At the PBE0@PBE level, the (10-10) surface of Al2GaB3N3P3 [P31m] (9.6 Å film) shows a calculated smallest direct gap of 3.047 eV.